compound; space group; case; method; remark; result
monoclinic YLu3W4N12; C2; -; HSE06; -; calculated band gap 3.19 eV
cubic Rb2LiVF6; Fm-3m; -; HSE06; -; largest spin moment on one atom 1.867 μB
monoclinic FeOBr; P2/c; neutral Br self-interstitial, supercell size: 24 atoms; SOGGA11; doubtful: the cell, or its vacuum, may be too small for this result; net spin moment of the cell 0.014 μB
tetragonal Ba2CuO4; I4/mmm; -; WC; -; density of states within about 0.2 eV of the Fermi level 0.625 states/eV per atom
tetragonal Hf2TiSiO8; I-4m2; In incorporated on the Si sublattice, 1 in every 4 substituted; PBEsol; -; "net spin moment of the cell 0.952 μB; largest spin moment on one atom 0.090 μB"
AgCu5; P4/mmm; neutral Cu-on-Ag antisite, 54-atom cell, Ag-rich; MACE-MPA-0 (machine-learned potential); -; defect formation energy -0.20 eV
orthorhombic La3Ni2Ge2; Immm; (1 0 0) facet, 6.4 Å thick layer; HSE06; -; work function 2.86 eV
Zn5S4Te; I-4; (100) surface, 4.3 Å film; HISS; -; calculated band gap 3.01 eV
rhombohedral SnSi3C; R3m; (11-20) facet, 5.5 Å thick layer; HSE06; -; calculated band gap 0.00 eV
orthorhombic Sr2Au4AgGa3; C222; Zn incorporated on the Ga sublattice (4-fold site), 1 in every 9 substituted; HSE06; -; density of states within about 0.4 eV of the Fermi level 0.354 states/eV per atom
monoclinic Pb4Cd2S3Se3; C2/m; neutral missing Cd atom, supercell size: 36 atoms; PBEsol; -; "mean outward shift of the defect site's first shell of neighbours 0.218 Å; largest shift of a host atom 0.346 Å"
orthorhombic TlMnCl3; Pnma; (0 0 1) facet, 7.2 Å thick layer; r2SCAN+rVV10; -; net moment 1.00 μB per atom
CaTi2O4; Cmcm; Fe substituting for Ti, 1 in 12; r2SCAN; -; "lattice constant a 3.067 Å; lattice constant b 9.724 Å; lattice constant c 10.05 Å; mean distance from the doped site to its 6 nearest neighbours 2.134 Å; change in volume per atom 0.204 %"
tetragonal ZnCdSn2Sb4; I-4; -; r2SCAN; -; volume 33.3 Å³ per atom
orthorhombic MnAlF5; Cmcm; Si incorporated on the Al sublattice, 1 in every 6 substituted; RS-DDH; -; "net spin moment of the cell 29 μB; largest spin moment on one atom 4.655 μB"
Nb2NiAl3; P63/mmc; -; r2SCAN; -; "lattice constant a 5.126 Å; lattice constant c 7.795 Å; density 6.093 g/cm³; mean distance to the nearest neighbour 2.571 Å; shortest distance between two atoms 2.452 Å"